First-principles data

1. cubic AgCl6Cs2Nd (space group Fm-3m): r2SCAN+rVV10 shear modulus of elasticity 11 GPa, Young's modulus (Y) 28 GPa
2. orthorhombic CdCl3Tl (space group Pnma): r2SCAN+rVV10 shear modulus of elasticity 12 GPa, Young's modulus (Y) 32 GPa
3. orthorhombic B3O6Ti (space group Pnma): r²SCAN shear modulus of elasticity 25 GPa, Young's modulus (Y) 62 GPa
4. tetragonal Pd9SbTi2 (space group P4/mmm): r²SCAN shear modulus of elasticity 73 GPa, Young's modulus (Y) 193 GPa